DFT results

Compound & Symmetry & Case & Functional & Remark & Result \\
\hline
In7P3As4 & R3 & tin on the arsenic site (SnAs) (site 2 of 2), 1 in every 8 substituted & PBEsol & doubtful & total spin moment per cell 0.154 μB; highest spin moment of any atom 0.022 μB \\
Sn2GeSi3N8 & R3m & bismuth on the tin site (BiSn) (4-fold site), 1 in every 4 substituted & r2SCAN+rVV10 & - & total spin moment per cell 0.952 μB; highest spin moment of any atom 0.300 μB \\
chalcopyrite CuInSe2 & I-42d & Mn substituting for Cu, 1 in 8 & PBEsol & doubtful: the moment doesn't fit the electron count, so bands are partly filled on this k-mesh & total spin moment per cell 4.221 μB; highest spin moment of any atom 3.886 μB \\
Cs5CuSb2 & R-3m & neutral Sb vacancy, 32-atom cell & LDA & doubtful & total spin moment per cell 0.499 μB; highest spin moment of any atom 0.132 μB \\
Sn4HfSSe9 & - & chlorine on the selenium site (ClSe) (site 2 of 9) in a sheet, 1 in every 18 substituted & r²SCAN & doubtful & total spin moment per cell 0.333 μB; highest spin moment of any atom 0.025 μB \\
Fe2SrOS2 & Pmmn & gallium on the iron site (GaFe), 12.5% Ga-doped & HSE06 & not the ground state & total spin moment per cell 27 μB; highest spin moment of any atom 3.404 μB \\
VTiO3 & R32 & neutral vanadium vacancy defect (Va_V), 40-atom simulation cell & r2SCAN+D3(BJ) & doubtful: the moment doesn't fit the electron count, so bands are partly filled on this k-mesh & total spin moment per cell 2.432 μB; highest spin moment of any atom 1.774 μB \\
MnAl & Pm-3m & In substituting for Mn, 1 in 16 & HISS & doubtful & total spin moment per cell 55.78 μB \\